DFT results

[r2SCAN on r2SCAN+rVV10 geometries] (111) slab in vacuum with 5 cation layers cleaved from bulk cubic ZrO2 (space group P-43m), H2O uptake: 2 per 45 Å² per face (remark: the same calculation in r2SCAN+rVV10 missed its lab check; the film left that phase as it relaxed, and what it became depends on the search; the bare film was held to its symmetry): energy of adsorption on the initially bare film, per H2O (negative when energetically favoured) = -1.386 eV
[LDA on r2SCAN+rVV10 geometries] a free-standing (111) film of 3 cation layers cut from polar orthorhombic (Pca21) Hf0.5Zr0.5O2, polar axis c, Hf and Zr in alternate planes, with 4 H2O taken up on each face per 45 Å² cell (remark: the same calculation in r2SCAN+rVV10 missed its lab check; includes the effect of the field from its faces' net charge): energy of adsorption on the initially bare film, per H2O (negative when energetically favoured) = -1.547 eV
[r2SCAN on r2SCAN+rVV10 geometries] substrate-free HfO2 film with a thickness of 6 cation layers, cut parallel to the (001) plane of the polar Pca21 crystal, polarization along c, per 26 Å² cell: 3 H2O on each side, 1 H⁺ removed from the positive side and added to the negative side (remark: not checked against measurements; rough, as the bare film leaves this phase): energy change per cell on H2O uptake, relative to the bare film (negative if favourable) = -6.967 eV